Compound	Symmetry	System	Method	Result
monoclinic SnGe2Si3N8	#6	+3.6% (001) biaxial strain	GGA-PBEsol	longest distance from Si to its first shell of neighbours 1.839 Å; strain normal to the (001) plane -3.460 %
orthorhombic SiO2	#56	+0.8% (100) biaxial strain	GGA-PBEsol	longest distance from Si to its first shell of neighbours 1.629 Å; strain normal to the (100) plane -0.744 %
Pt2GeSi	Pmn21	+1.5% biaxial strain in the (001) plane	GGA-PBE	longest distance from Si to its first shell of neighbours 2.680 Å; strain normal to the (001) plane -1.491 %
orthorhombic PtSi	Pnma	+3% uniaxial strain along [100]	GGA-PBE	longest distance from Si to its first shell of neighbours 2.907 Å; mean transverse strain -0.903 %
monoclinic BaSrCd4Si4	#8	+1% (001) biaxial strain	GGA-PBEsol	longest distance from Si to its first shell of neighbours 2.780 Å; strain normal to the (001) plane -0.578 %
monoclinic TiPt3Si4	#6	-2.25% (001) biaxial strain	r²SCAN	longest distance from Si to its first shell of neighbours 2.748 Å; strain normal to the (001) plane 2.427 %
GeSi2N4	Pm	+2% uniaxial strain along [010]	LDA	longest distance from Si to its first shell of neighbours 1.783 Å; mean transverse strain -0.410 %
FeCoGeSi	P21	+0.5% biaxial strain in the (001) plane	GGA-PBE	longest distance from Si to its first shell of neighbours 2.879 Å; strain normal to the (001) plane -0.416 %
monoclinic GeSi3O8	#5	external pressure of 16 GPa	GGA-PBEsol	longest distance from Si to its first shell of neighbours 1.623 Å; change in volume -31.31 %
monoclinic W2MoSi6	#12	+1% (010) biaxial strain	r²SCAN	longest distance from Si to its first shell of neighbours 2.647 Å; strain normal to the (010) plane -0.466 %
C54-TiSi2	-	[010] axis strained uniaxially by -1%	GGA-PBEsol	longest distance from Si to its first shell of neighbours 2.766 Å; mean transverse strain 0.068 %
monoclinic WTiSi2	#6	[100] axis strained uniaxially by -0.8%	GGA-PBEsol	longest distance from Si to its first shell of neighbours 2.667 Å; mean transverse strain 0.222 %
FeB-type TiSi	#62	[001] axis strained uniaxially by +0.75%	GGA-PBE	longest distance from Si to its first shell of neighbours 2.775 Å; mean transverse strain -0.161 %
orthorhombic IrNiSi2	#31	-1.5% (001) biaxial strain	GGA-PBE	longest distance from Si to its first shell of neighbours 2.711 Å; strain normal to the (001) plane 1.437 %
monoclinic GeSi5N8	#6	-2% (010) biaxial strain	r²SCAN	longest distance from Si to its first shell of neighbours 1.745 Å; strain normal to the (010) plane 0.889 %
monoclinic MoCrSi2	#4	-0.8% (001) biaxial strain	GGA-PBEsol	longest distance from Si to its first shell of neighbours 3.050 Å; strain normal to the (001) plane 0.581 %
orthorhombic Zr2W3Ti3Si8	#25	[001] axis strained uniaxially by +0.5%	GGA-PBE	longest distance from Si to its first shell of neighbours 3.131 Å
orthorhombic Ni2GeSi	#26	[100] axis strained uniaxially by -2.4%	GGA-PBEsol	longest distance from Si to its first shell of neighbours 2.733 Å; mean transverse strain 1.137 %
Pd2GeSi	Pmc21	-1.5% biaxial strain in the (001) plane	GGA-PBEsol	longest distance from Si to its first shell of neighbours 2.864 Å; strain normal to the (001) plane 1.845 %
monoclinic Ru2CoNiSi8	#8	[010] axis strained uniaxially by -2%	GGA-PBEsol	longest distance from Si to its first shell of neighbours 2.811 Å; mean transverse strain 0.750 %
orthorhombic MgZnSiO4	#24	[010] axis strained uniaxially by +1.5%	GGA-PBEsol	longest distance from Si to its first shell of neighbours 1.651 Å; mean transverse strain -0.508 %
ScInSi2O7	C2	+3% uniaxial strain along [010]	GGA-PBE	longest distance from Si to its first shell of neighbours 1.658 Å; mean transverse strain -0.959 %
orthorhombic SiGe	#38	-	GGA-PBE	longest distance from Si to its first shell of neighbours 2.442 Å
monoclinic GeSiCSn	#8	-1.5% (001) biaxial strain	GGA-PBE	longest distance from Si to its first shell of neighbours 2.032 Å; strain normal to the (001) plane 1.054 %
ZrTiTa2Si2	Amm2	at 6 GPa	r²SCAN	longest distance from Si to its first shell of neighbours 2.928 Å; change in volume -3.666 %
Ti4CoNi3Si4	Pm	-1% biaxial strain in the (001) plane	GGA-PBE	longest distance from Si to its first shell of neighbours 2.625 Å; strain normal to the (001) plane 0.762 %
orthorhombic NdGeSi	#74	-4.5% (001) biaxial strain	GGA-PBE	longest distance from Si to its first shell of neighbours 2.532 Å; strain normal to the (001) plane 5.652 %
monoclinic MgSiO3	#12	-1% (001) biaxial strain	GGA-PBEsol	longest distance from Si to its first shell of neighbours 1.620 Å; strain normal to the (001) plane 0.781 %
monoclinic Ti2SiGe	#10	+3% (001) biaxial strain	GGA-PBEsol	longest distance from Si to its first shell of neighbours 2.938 Å; strain normal to the (001) plane -2.045 %
orthorhombic TaTi2VSi4	#47	-3.6% (001) biaxial strain	GGA-PBE	longest distance from Si to its first shell of neighbours 2.925 Å; strain normal to the (001) plane 3.963 %
GeSiO4	Cc	-0.8% biaxial strain in the (001) plane	GGA-PBE	longest distance from Si to its first shell of neighbours 1.639 Å; strain normal to the (001) plane 0.306 %
orthorhombic NiSi	#62	-1.2% (100) biaxial strain	GGA-PBE	longest distance from Si to its first shell of neighbours 2.674 Å; strain normal to the (100) plane 1.328 %